Computed values

When Sc2TiCo2 (C2/c) is calculated with r2SCAN, the θ_CW is 4.9 K.
When Hf2ZrCo2Si3 (Cmcm) is calculated with r2SCAN, the θ_CW is 189 K.
We ran r2SCAN+U on CoB4O7 (Cmcm) and found that its θ_CW is -13 K.
When Na4CrIr3S8 (R-3m) is calculated with r2SCAN, the θ_CW is -62 K.
We ran r2SCAN on Mg6MnN5 (P63/mcm) and found that its θ_CW is -26 K.
We ran r2SCAN+U+rVV10 on MnBr2·2H2O (C2/m) and found that its θ_CW is -15 K.
We ran r2SCAN+U on Mo(PO4)F (C2/m) (remark: Some of its fitted couplings may be false, so none of these values can be relied on) and found that its θ_CW is -4.9 K.
We ran r2SCAN on Ruddlesden–Popper Gd2Ti2O5S2 and found that its θ_CW is -8.6 K.
When FeInTeO6 (P42nm) is calculated with r2SCAN+U, the θ_CW is -77 K.
We ran r2SCAN+rVV10 on Hg2RuBr8 (P-1) and found that its θ_CW is 22 K.
We ran r2SCAN on Gd3CuSiS7 (P63) and found that its θ_CW is -6.0 K.
When MgGaMoO4 (Imma) is calculated with r2SCAN, the θ_CW is -831 K.
When Ca2NiNb2O8 (C2/c) is calculated with r2SCAN+U, the θ_CW is 6.8 K.
When MnPtTeO6 (P-31c) is calculated with r2SCAN+U, the θ_CW is -38 K.
When Cd(VO)2(PO4)2 (P21/c) is calculated with r2SCAN+U (remark: Some of its fitted couplings may be false, so none of these values can be relied on), the θ_CW is 0.84 K.
We ran r2SCAN+U on KMnW2O8 (C2/m) and found that its θ_CW is -18 K.
We ran r2SCAN on Ag3IrF7 (Cm) and found that its θ_CW is -0.12 K.
When Hg2Co3O8 (P-1) is calculated with r2SCAN+U, the θ_CW is -5.0 K.
When Sr2Co3O8 (P-1) is calculated with r2SCAN+U, the θ_CW is -18 K.
We ran r2SCAN on K3Li2RuF9 (P-3m1) and found that its θ_CW is -1.5 K.
We ran r2SCAN on MgMnSe2 (R3m) and found that its θ_CW is -394 K.
We ran r2SCAN on K6Co2O7 (P21/c) and found that its θ_CW is -585 K.
When Cs2VTe2Se (C2/m) is calculated with r2SCAN, the θ_CW is -244 K.
When La12Co6Si (Im-3) is calculated with r2SCAN, the θ_CW is 188 K.